DFT results

Compound & Symmetry & Method & Result \\
\hline
hafnium molybdenum sulfide (HfMo6S8) & R-3 & r²SCAN & total magnetic moment per atom 0.00 Bohr magnetons per atom \\
LiAlSi2As4 & Pc & r²SCAN & compression modulus 64 GPa \\